Nb6VPd [I4/mmm]
functional: MACE-MPA-0 (machine-learned potential)
volume: 17.3 Å³/atom

Ge2SeTe [Pmc21]
functional: rev-vdW-DF2
volume: 25.9 Å³/atom